Within r2SCAN, Ga4PAsSb2 (I-4, no. 82) is found to have a direction-averaged hole mass mh (harmonic mean) of 0.144 m₀.